Q: What does DFT-r2SCAN give for monoclinic CaY2Te2Br4 [C2/m, no. 12]?
A: The magnetization M is 0.0 Bohr magnetons per atom.

Task: estimate the DFT-PBEsol result for tetragonal SrCo2GeSi [I4mm, no. 107].
Answer: magnetization M 0.0 Bohr magnetons per atom

Q: What does DFT-PBEsol give for cubic Li5Pt6P6 [Im-3m, no. 229]?
A: The magnetization M is 0.0 Bohr magnetons per atom.

Task: estimate the DFT-r2SCAN result for PrPdSi3 [I4mm] (remark: 4f moments left out).
Answer: magnetization M 0.0 Bohr magnetons per atom

Task: estimate the r2SCAN+rVV10 result for monoclinic Sr3As11P3 [P21, no. 4].
Answer: magnetization M 0.0 Bohr magnetons per atom

Q: What does r2SCANh give for rhombohedral AgSn2Se2I [R3m, no. 160]?
A: The magnetization M is 0.0 Bohr magnetons per atom.

Task: estimate the DFT-r2SCAN result for monoclinic KNbMoO6 [Cm, no. 8].
Answer: magnetization M 0.0 Bohr magnetons per atom

Q: What does DFT-r2SCAN give for tetragonal ordered Ba0.5Ca0.5LuF5 [I4/mmm, no. 139]?
A: The magnetization M is 0.0 Bohr magnetons per atom.